First-principles data

| Compound | Space group | System | Method | Remark | Defect formation enthalpy ΔH<sub>f</sub> [eV] |
|---|---|---|---|---|---|
| LaRhAsO | P4/nmm | neutral Rh vacancy, 32-atom cell, from the pure elements | GGA-PBEsol | - | 1.29 |
| NaZnSO<sub>4</sub>F | C2/c | neutral oxygen-site vacancy (site 2 of 2), 32-atom simulation cell, with respect to the elemental phases | MACE-MPA-0+D3(BJ) (machine-learned potential) | - | 2.95 |
| Rh<sub>4</sub>Cu<sub>2</sub>B<sub>3</sub> | Amm2 | neutral rhodium-site vacancy (site 2 of 4), 36-atom simulation cell, with respect to the elemental phases | r²SCAN | - | 2.55 |
| Al8P3As4Sb | Pm | neutral P vacancy (site 2 of 3), 64-atom cell, from the pure elements | SCAN | doubtful: it includes the strain energy of another functional's geometry | 4.22 |
| In<sub>5</sub>P<sub>3</sub>AsSb | Cm | neutral indium-site vacancy (next to 2 As, 1 P and 1 Sb), 30-atom simulation cell, with respect to the elemental phases | r2SCAN+D3(BJ) | - | 2.64 |
| Sn<sub>6</sub>GeSi<sub>9</sub> | Cm | neutral silicon-site vacancy (site 7 of 9), 48-atom simulation cell, with respect to the elemental phases | GGA-PBEsol | doubtful: a label or description may not fit the structure that was computed | -0.22 |
| Ba<sub>2</sub>Zn<sub>3</sub>In<sub>2</sub> | C2/m | neutral barium-site vacancy, 28-atom simulation cell, with respect to the elemental phases | LDA | doubtful: it includes the strain energy of another functional's geometry | 3.18 |
| TaRh | P4/nmm | neutral rhodium-site vacancy, 32-site supercell, μ_Rh at the Rh-rich limit | MACE-MPA-0 (machine-learned potential) | - | 2.00 |
| CuAuSn | F-43m | neutral gold-on-copper antisite defect, 24-atom simulation cell, with respect to the elemental phases | PET-OMat-S (machine-learned potential) | - | 0.02 |
| Sr2YRh4Sb3 | P-4m2 | neutral Rh vacancy (site 3 of 3), 30-atom cell, from the pure elements | PET-OMat-S (machine-learned potential) | - | 0.93 |
| Cu3Au-type MgPt<sub>3</sub> | - | neutral platinum-on-magnesium antisite defect, 32-site supercell, μ_Pt at the Pt-rich limit | HSE | doubtful: it includes the strain energy of another functional's geometry | -0.06 |
| Ca<sub>2</sub>Au<sub>2</sub>PSb | P3m1 | neutral phosphorus-site vacancy, 24-atom simulation cell, with respect to the elemental phases | SCAN+rVV10 | doubtful: it includes the strain energy of another functional's geometry | 2.02 |
| Mg<sub>2</sub>FeO<sub>4</sub> | I4<sub>1</sub>/amd | neutral iron-site vacancy, 28-atom simulation cell, with respect to the elemental phases | GGA-PBEsol | - | 7.56 |
| SrPbTi<sub>2</sub>O<sub>6</sub> | C2/m | neutral oxygen-site vacancy (site 6 of 6), 40-atom simulation cell, with respect to the elemental phases | MACE-MPA-0+D3(BJ) (machine-learned potential) | - | 4.21 |
| Ti<sub>6</sub>N<sub>2</sub>O | P-31m | neutral nitrogen-site vacancy, 27-atom simulation cell, with respect to the elemental phases | HSE | doubtful: it includes the strain energy of another functional's geometry | 4.15 |
| Be<sub>12</sub>Fe | I4/mmm | neutral iron-site vacancy, 52-site supercell, μ_Be at the Be-rich limit | HSE | doubtful: it includes the strain energy of another functional's geometry | 2.76 |
| PbSnSe<sub>2</sub> | P-1 | neutral selenium-site vacancy (next to 4 Pb and 2 Sn), 32-atom simulation cell, with respect to the elemental phases | r²SCAN | doubtful | 2.28 |
| Y<sub>5</sub>Ag<sub>2</sub>In | I4/mcm | neutral indium-site vacancy, 32-atom simulation cell, with respect to the elemental phases | GGA-PBEsol | - | 2.41 |
| RbAuS<sub>2</sub>O<sub>8</sub> | P-1 | neutral gold self-interstitial, 36-atom simulation cell, with respect to the elemental phases | HSE | - | 1.57 |
| GaAl<sub>4</sub>P<sub>2</sub>Sb<sub>3</sub> | Imm2 | neutral antimony-site vacancy (next to 4 Al), 30-atom simulation cell, with respect to the elemental phases | r2SCAN+D4 | - | 3.64 |
| ScBiO3 | P-1 | neutral Sc-on-Bi antisite, 30-atom cell, from the pure elements | r²SCAN | doubtful: the cells may differ in a second way, such as a distortion that only some of them made, so their differences needn't come from the stated change | -5.63 |
| Pd<sub>3</sub>SbO<sub>8</sub> | R-3m | neutral hydrogen interstitial, 24-atom simulation cell, with respect to the elemental phases | LDA | doubtful: it includes the strain energy of another functional's geometry | -1.09 |
| Sr<sub>3</sub>GaO | Pm-3m | neutral strontium-on-gallium antisite defect, 40-atom simulation cell, with respect to the elemental phases | r²SCAN | doubtful | 2.88 |
| Ti<sub>5</sub>Ge<sub>3</sub> | Fmmm | neutral germanium-site vacancy (10-fold site), 32-site supercell, μ_Ti at the Ti-rich limit | GGA-PBEsol | - | 2.81 |